DFT results

triclinic C<sub>10</sub>H<sub>2</sub>F<sub>4</sub>O<sub>2</sub>S (P-1), at 2 GPa by evGW@r²SCAN -> computed band gap 6.0 eV